When A15 V3Pd (Pm-3n, No. 223) is calculated with LDA+SOC, the density of states within about 0.4 eV of the Fermi energy is 1.388 states/eV per atom.
When IrSi2 (C2/m) is calculated with TM, the density of states within about 0.4 eV of the Fermi energy is 0.286 states/eV per atom.
When orthorhombic Ti2AgAu (Pmm2, No. 25) ((1,1) superlattice) is calculated with HISS, the density of states within about 0.4 eV of the Fermi energy is 0.509 states/eV per atom, the spin polarization ratio near the Fermi energy is -3.73 % and the highest spin moment of any atom is 1.373 μ_B.
We ran MS2 on tetragonal Zr2Ta2FeCo (P4212, No. 90) ((1,1) superlattice) and found that its density of states within about 0.4 eV of the Fermi energy is 1.102 states/eV per atom.
When Hf2CdC (Cmcm) is calculated with r2SCAN, the density of states within about 0.4 eV of the Fermi energy is 0.347 states/eV per atom.
We ran r2SCAN on orthorhombic VWBC (Pmm2, No. 25) ((2,2) superlattice) and found that its density of states within about 0.4 eV of the Fermi energy is 0.437 states/eV per atom.
We ran PBEsol on orthorhombic V5Cr (Cmmm, No. 65) and found that its density of states within about 0.4 eV of the Fermi energy is 1.413 states/eV per atom.
When orthorhombic BaSrAu2P2 (Pmm2, No. 25) ((2,2) superlattice) is calculated with LDA, the density of states within about 0.4 eV of the Fermi energy is 0.253 states/eV per atom.
We ran LAK on monoclinic Ta2Si3 (C2/m, No. 12) and found that its density of states within about 0.4 eV of the Fermi energy is 0.262 states/eV per atom.
When CoNi (P4/mmm) (3 + 3 superlattice) is calculated with PBEsol, the density of states within about 0.4 eV of the Fermi energy is 1.250 states/eV per atom, the spin polarization ratio near the Fermi energy is -60.08 %, the highest spin moment of any atom is 1.634 μ_B, the E_MAE (easy axis > 0) is -0.005 meV/atom, the magnetocrystalline anisotropy energy density (positive for an easy axis) is -0.076 MJ/m³ and the orbital part of the moment on the most strongly magnetic element is 0.067 μ_B. Experiment gives Co0.5Ni0.5 (alloy, Fm-3m) a magnetic anisotropy constant of -0.0108 MJ/m³ (293 K, K1; composition in %). Experiment gives CoNi (Fm-3m) an ordered moment of 1.8 μB (for Co, neutron diffraction).
When orthorhombic Sc3GeS2 (Immm, No. 71) is calculated with LDA, the density of states within about 0.4 eV of the Fermi energy is 0.346 states/eV per atom.
When Ti6InSn (Pmm2) (1 + 1 superlattice) is calculated with MS-B86bl, the density of states within about 0.4 eV of the Fermi energy is 1.049 states/eV per atom.